When zinc-blende ScN is calculated with GGA-PBE, the a is 4.895 Å.
When Co2PtPdNi8 [Pm] is calculated with EAM (force field), the V/N is 11.5 A^3/atom.
We ran HSE06@PBE on a two-dimensional crystal of Si2Ge2H (F-terminated in place of the outermost H) and found that its calculated band gap is 0.91 eV.
We ran PBE+D3(BJ) on a two-dimensional crystal of In4Se3S [C2/m] (1-layer) and found that its calculated direct gap E_g,dir is 1.752 eV.
We ran GGA-PBEsol on AlBN2 [R3m] and found that its enthalpy of formation is -1.01 eV per atom.
We ran GGA-PBEsol on a neutral vacancy on the aluminum sublattice (VAl) (next to 4 Ag and 8 Al) in Ag3Al4 [I4/mmm] (35-atom host supercell, Ag-rich regime) (remark: doubtful) and found that its ΔE_f is 0.76 eV.
When Sr4HfTiNb2O12 [I4/mmm] is calculated with WC, the enthalpy of formation is -3.29 eV per atom.
When a phosphorus substitutional on oxygen (PO) (site 2 of 4) in CdZn2O3 [R3] (1/12 substitution) is calculated with r²SCAN, the total magnetization of the cell is 1 μ_B and the maximum local spin moment is 0.270 μ_B.